Simulation summary

compound  symmetry  system  method  remark  result  lab value
FeSbP  Pmn21  on the lattice of RuSbP  SevenNet-l3i5 (machine-learned potential)  -  shear modulus (Hill average) 42.73 GPa; Young's modulus (Hill average) 99.73 GPa; Poisson's ratio (Hill average) 0.167; longitudinal speed of sound in a polycrystal 4.082 km/s; transverse speed of sound in a polycrystal 2.581 km/s; elastic Debye temperature 322.6 K  -
Na<sub>2</sub>TeF<sub>6</sub>  P312  -  r2SCAN meta-GGA  -  lattice constant a 5.730 Å; lattice constant c 4.677 Å; density 3.591 g/cm³; mean distance to the nearest neighbour 2.132 Å  -
In<sub>2</sub>Al<sub>2</sub>PSb<sub>3</sub>  P4mm  -  DFT (PBEsol)  -  volume 24.3 Å³ per atom  -
YVO4  I41/amd  -  HSE06 hybrid DFT  -  lattice constant a 7.122 Å; lattice constant c 6.269 Å; density 4.257 g/cm³; mean distance to the nearest neighbour 1.800 Å; shortest distance from V to its first shell of neighbours 1.698 Å; longest distance from V to its first shell of neighbours 1.698 Å  a = 7.119, c = 6.29 Å (single crystal, 300 K), density = 4.21 g/cm³ (wakefieldite, synthetic)
Ag<sub>3</sub>Cu<sub>5</sub>  P2/m  -  r2SCAN meta-GGA  -  shortest distance from Ag to its first shell of neighbours 2.611 Å; longest distance from Ag to its first shell of neighbours 2.780 Å  -
ScNi<sub>2</sub>Zn  P4/mmm  lattice fixed to that of TiNi<sub>2</sub>Zn  MS0  -  density of states within about 0.2 eV of the Fermi level 0.400 states/eV per atom; mean Fermi velocity 4.737 10⁵ m/s  -
Ni<sub>3</sub>Sn<sub>2</sub>In  Cmcm  -  BEEF-vdW  -  density of states within about 0.4 eV of the Fermi level 0.547 states/eV per atom  -
MgAlB<sub>4</sub>  P6/mmm  -  RPA@r2SCAN  -  formation energy -0.18 eV per atom  -
SrMg5Bi4  P-3m1  -  SevenNet-l3i5 (machine-learned potential)  -  lowest optical phonon at the zone centre (negative if imaginary) 23.65 cm⁻¹  -
cubic RbFeCl3  Pm-3m, no. 221  -1.5% uniaxial strain along [001]  SCAN+rVV10  doubtful: the average over energy may be far from the value at the Fermi level itself, and can even change the other way  density of states within about 0.4 eV of the Fermi level 0.561 states/eV per atom  -
Ag2HfSO6  Fm-3m  -  DFT-LDA  doubtful: it includes the strain energy of another functional's geometry  formation energy -1.51 eV per atom  -
V<sub>2</sub>Si  I4/mmm  -  HSE06 hybrid DFT  -  calculated band gap 0.00 eV  -